DFT results

## aqueous Ge(GeH$_{3}$)$_{3}$-H + NH$_{2}$O⁻ reaction (Ge–H scission in a cluster model of Ge), 3 more waters included explicitly, 1 mol dm⁻³ etchant, proceeds directly with no adduct
r2SCAN-D4/SMD//B3LYP-D4 results
remark: this method missed its lab check
Gibbs energy of the reactant complex relative to the separated reactants (25 °C): 24.6 kJ/mol
Gibbs energy of the transition state relative to the separated reactants (Ge-O forms, Ge-H breaks and H transfer, 25 °C): 111.9 kJ/mol
Gibbs energy of the product complex relative to the separated reactants (25 °C): 33.9 kJ/mol

## the reaction HCOOH* → HCO* + OH* on Ru(0001) precovered with 4.9 C2H5 per nm², 1.02 nm² cell
r2SCAN+rVV10//rev-vdW-DF2 results
remark: not checked against measurements; the layer has a lower arrangement that the search missed; the search may have missed a lower arrangement of the layer
reaction energy (each species adsorbed separately): -0.41 eV

## inward diffusion of F at the Si/Ti-terminated Ti5Si3(0001) surface, the most weakly bound atom of an adsorbed layer of 4.2 F atoms/nm² (2 per cell), with the others left on the surface, from its most stable site up to 2.15 Å deep to that 2.15 to 4.3 Å deep
RPBE + harmonic transition-state theory on rescaled rev-vdW-DF2 geometries and vibrations results
remark: not checked against measurements; run without spin, though it may be magnetic
log10 of the rate constant in s⁻¹ (200 °C): -2.5
log10 of the rate constant in s⁻¹ (300 °C): 0.2
log10 of the rate constant in s⁻¹ (400 °C): 2.0

## MoOCl3 adsorbed on Mo(110) precovered with 14.3 Al per nm², 1.12 nm² cell
RPBE//rev-vdW-DF2 results
remark: the same calculation in rev-vdW-DF2 missed its lab check on clean surfaces; it may split as it lands
adsorption energy (negative if bound): -1.98 eV

## GaN, Nb$_{\mathrm{Ga}}$ defect, charge state +1, 1 unpaired electron, free-carrier scattering neglected, defect concentration 1×10²⁰ cm⁻³, directionally averaged
HSE06 (partly with r2SCAN force constants) + T-matrix and Boltzmann transport results
remark: the same calculation in r2SCAN missed its lab check on dopants that give free carriers; the defect's scattering is probably a little low; leaves out scattering by the defect's spin or reorientation; from a small supercell, whose images affect the defect strongly
lattice thermal conductivity at 200 K: 141 W/(m K)
lattice thermal conductivity at 400 K: 86.4 W/(m K)
lattice thermal conductivity at 600 K: 63.4 W/(m K)

## a-In–Ga–Zn–O with cation ratio In:Ga:Zn = 10:1:1, O atom (bonded to 3 In and 1 Zn at 1.95 to 2.29 Å), sample 6, generated by quenching, no defect introduced
r2SCAN with semicore states results
remark: such values missed their lab check; a learned potential made the glass
quadrupole coupling C_Q of ¹⁷O: -1.30 MHz

## the aqueous cleavage of the Si-N bond of SiCl(OH)2-NHSiH3 (a cluster model of nitride with leftover Cl) by two HF, 3 further explicit waters, etchant at 1 mol/L, its parts already together, associative path
ωB97M-V/SMD//B3LYP-D4 results
remark: this method missed its lab check; the change with temperature is unreliable; ωB97M-V's Si-N barriers are far below those from measured etch rates
Gibbs energy barrier at 80 °C (largest rise from the reactants or any minimum reached first): 59.9 kJ/mol
log10 of the Eyring rate per bond in s⁻¹ (80 °C, 1 mol/L of preassociated etchant): 4.0

## polar orthorhombic (Pca21) Hf0.5Zr0.5O2 with Mg on 6.25% of the cation sites and Nb on 12.5% of the cation sites, stress-free, one quasi-random Hf13Zr13Nb4Mg2O64 cell, uniform polarization reversal with the polar and spacer layers swapping roles
HSE06 on r2SCAN+rVV10 geometries results
calculated band gap (at the transition state): 4.17 eV